| formula | space group | case | functional | average hole effective mass (HSE06, no SOC) [m_0] |
|---|---|---|---|---|
| Ca1 Hf1 N2 | R-3m | carriers: holes | HSE06 without spin-orbit coupling, averaged at 300 K, over all directions | 0.49 |